Simulation summary

Within dielectric-dependent range-separated hybrid r2SCAN, the Zr adatom defect in free-standing monolayer MoSe2 (2H phase) (remark: the same atoms are lower as another defect; such values missed their lab check) is found to have a charge-state transition level (0/1+) referenced to the VBM of 1.40 eV, a donor ionization energy (0/1+) of 1.04 eV, a defect level ε(+1/0) with respect to the vacuum level of -4.59 eV, an acceptor ionization energy (1-/0) of 2.22 eV, a charge-state transition level (1-/0) under the CBM of 0.21 eV and a defect level ε(0/-1) with respect to the vacuum level of -3.76 eV. the reaction CH3CH(CH3)OH* → CH3CH(CH3)O* + H* on Mo(110) precovered with 10.7 F per nm² (1.12 nm² cell) was studied in optB88-vdW//rev-vdW-DF2 (remark: the same calculation in rev-vdW-DF2 missed its lab check on clean surfaces' barriers; the layer has a lower arrangement that the search missed; the barrier may be too high, as the path starts above the reactants' lowest state; any barrier to entering the layer is left out), where its apparent activation barrier, referenced to the gas-phase reactant equals -0.73 eV. Within binary-encounter-Bethe (BEB) theory on Hartree-Fock orbitals with an ωB97M-V threshold, gaseous B(O)H (name: hydridooxoboron) (remark: this method missed its lab check) is found to have a peak total electron-impact ionisation cross-section of 3.33 Å². Within r2SCAN+rVV10, polar Pca2₁ Hf0.5Zr0.5O2 containing Lu on 6.25% of cation sites together with compensating O-site vacancies on 1.56% of O sites (uniform switching through the tetragonal structure, (111) film, ε_biax = +2%, one quasirandom Hf15Zr15Lu2O63 cell) is found to have an anion switching displacement relative to the cations (mean) of 0.494 Å and a Z* of an anion averaged over its travel of -1.95 e. A C atom (in a molecule with no bond to the surface; bonded to 2 H, N and C) of intact adsorbed HNEtMe on SiO2 (amorphous, 4.1 surface OH per nm²) (θ = 0.69 nm⁻²) was studied in r2SCAN ΔSCF on r2SCAN+rVV10 geometries (remark: not checked against measurements; one small patch, and a learned potential made the glass; the surface is metastable, as it has a lower form; at best metastable, as a reacted form is lower), where its core-level C 1s binding-energy shift (relative to C bonded to 2 H, N and C in gaseous HNEtMe) equals 0.13 eV, its initial-state part of the C 1s shift (relative to C bonded to 2 H, N and C in gaseous HNEtMe) equals 0.95 eV and its final-state (screening) part of the C 1s shift (relative to C bonded to 2 H, N and C in gaseous HNEtMe) equals -0.82 eV. Co at a substitutional site in diamond-cubic Ge (at the measured lattice, charge -2, spin 3/2, about Td symmetry, nucleus: Ge with 4 Ge at 2.44 to 2.46 Å, 3.97 Å from the atom with the most spin, mean of 12 alike) was studied in r2SCAN on HSE06 geometries (remark: the isotropic part lacks core polarization), where its ⁷³Ge isotropic HF parameter a equals -4.83 MHz and its ⁷³Ge axial hyperfine parameter b (defined by A∥ = a + 2b) equals -0.29 MHz. Within DD-r2SCAN, Sr replacing La paired with Sr replacing La in rhombohedral LaAlO3 (R-3c, #167) (minimum-energy configuration at every charge state) (remark: rough, as the host's stress is far from linear; depends on the cell's size; not checked against measurements) is found to have a P_min (q = 0), lowest principal value of the elastic dipole tensor Pij (P > 0 for expansion) of -4.6 eV, a middle principal value of the elastic dipole tensor Pij at q = 0 (positive = expands the crystal) of 9.7 eV and a maximum eigenvalue of the elastic dipole tensor Pij for q = 0 (positive = expansive) of 16.0 eV. a lone Cl ad-atom on W(211) was studied in GGA-PBEsol, where its shortest distance to an W atom at the transition state of the lowest-barrier hop equals 2.28 Å, its adatom height at the transition state of the easiest hop, relative to the clean surface's outermost atom equals 2.41 Å, its QTAIM (Bader) charge at the saddle point of the lowest-barrier hop equals -0.54 e and its Hirshfeld spin moment (absolute value) of the diffusing adatom at the top of the lowest hopping barrier equals 0.00 μB.